Simulation summary

## ScZn$_4$Ga [P6/mmm, hexagonal]
r²SCAN results
field gradient Vzz (Sc): -0.82 ×10²¹ V/m²
field gradient's asymmetry (Sc): 0.00
quadrupole coupling size (Sc): 4.37 MHz
highest NQR line (Sc): 0.936 MHz
field gradient Vzz (Zn): 5.85 ×10²¹ V/m²
field gradient's asymmetry (Zn): 0.00

## C26H20N4O18Tb2 [P-1]
r2SCAN+rVV10 results
mean Bader charge (N): -0.72 e
mean Bader charge (H): 0.24 e
mean Bader charge (Tb): 2.33 e
mean Bader charge (C): 0.55 e
mean Bader charge (O): -1.15 e

## CaBiOsO6 [P-31c]
r²SCAN results
magnetisation: 0.093 T
spin polarisation at Fermi level: 100 %

## BaAgScS$_3$ [P2$_1$/m, monoclinic]
r²SCAN results
hole mass (along b): 0.40 m_e
hole mass (at 20° from [101]): 1.7 m_e
hole mass (at 12° from [10−1]): 3.6 m_e